First-principles data

tetragonal MgPbO2 (P4/nmm) | r²SCAN+rVV10 | electron band mass 0.44 mₑ
rhombohedral Hf4S7Se (R3m) | PBE | electron band mass 0.31 mₑ